Simulation summary

## monoclinic Y₅SbSe₅ (space group C2/m)
r2SCAN+rVV10 results
plasma energy: 3.57 eV
r.m.s. Fermi speed: 6.72 ×10⁵ m/s
interconnect figure of merit ρλ: 26.8 ×10⁻¹⁶ Ω m²
minimum plasma frequency: 3.07 eV
Drude plasma energy (maximum over directions): 3.95 eV
ρ_0λ along the best axis: 22.6 ×10⁻¹⁶ Ω m²

## La2BiN (space group P4/nmm)
r2SCAN+rVV10 results
plasma energy: 0.62 eV
r.m.s. Fermi speed: 2.56 ×10⁵ m/s
interconnect figure of merit ρλ: 346 ×10⁻¹⁶ Ω m²
minimum plasma frequency: 0.61 eV
Drude plasma energy (maximum over directions): 0.65 eV
ρ_0λ along the best axis: 305 ×10⁻¹⁶ Ω m²

## orthorhombic LaCeSi₃ (space group Cmcm)
DFT-r2SCAN results
plasma energy: 2.28 eV
r.m.s. Fermi speed: 3.00 ×10⁵ m/s
interconnect figure of merit ρλ: 31.0 ×10⁻¹⁶ Ω m²
minimum plasma frequency: 1.86 eV
Drude plasma energy (maximum over directions): 2.93 eV
ρ_0λ along the best axis: 20.0 ×10⁻¹⁶ Ω m²

## trigonal Ca₃Al₄Si₆ (space group P3̄m1)
DFT-r2SCAN results
plasma energy: 2.23 eV
r.m.s. Fermi speed: 5.75 ×10⁵ m/s
interconnect figure of merit ρλ: 63.1 ×10⁻¹⁶ Ω m²
minimum plasma frequency: 0.41 eV
Drude plasma energy (maximum over directions): 2.72 eV
ρ_0λ along the best axis: 43.0 ×10⁻¹⁶ Ω m²

## monoclinic Ba₂Sr₂Ga₃ (space group C2/m)
DFT-r2SCAN results
plasma energy: 2.67 eV
r.m.s. Fermi speed: 3.88 ×10⁵ m/s
interconnect figure of merit ρλ: 29.2 ×10⁻¹⁶ Ω m²
minimum plasma frequency: 1.78 eV
Drude plasma energy (maximum over directions): 3.61 eV
ρ_0λ along the best axis: 18.8 ×10⁻¹⁶ Ω m²

## Nb3AlC2 (space group P63/mmc)
DFT-r2SCAN results
plasma energy: 2.40 eV
r.m.s. Fermi speed: 3.44 ×10⁵ m/s
interconnect figure of merit ρλ: 32.2 ×10⁻¹⁶ Ω m²
minimum plasma frequency: 1.87 eV
Drude plasma energy (maximum over directions): 2.62 eV
ρ_0λ along the best axis: 26.7 ×10⁻¹⁶ Ω m²

## monoclinic Ca₈Au₂In (space group C2/m)
DFT-r2SCAN results
plasma energy: 2.24 eV
r.m.s. Fermi speed: 3.29 ×10⁵ m/s
interconnect figure of merit ρλ: 34.3 ×10⁻¹⁶ Ω m²
minimum plasma frequency: 2.10 eV
Drude plasma energy (maximum over directions): 2.35 eV
ρ_0λ along the best axis: 33.0 ×10⁻¹⁶ Ω m²

## NaPbCu2Cl6 (space group P1)
r2SCAN+U+rVV10 results
plasma energy: 1.01 eV
r.m.s. Fermi speed: 2.60 ×10⁵ m/s
interconnect figure of merit ρλ: 132 ×10⁻¹⁶ Ω m²
minimum plasma frequency: 0.56 eV
Drude plasma energy (maximum over directions): 1.53 eV
ρ_0λ along the best axis: 63.8 ×10⁻¹⁶ Ω m²